With PBE, we obtain for OPb2S [Pmc21] (remark: doubtful: it includes the strain energy of another functional's geometry) an energy of mixing from PbO and PbS in the Pbcm structure of 144.8 meV/atom.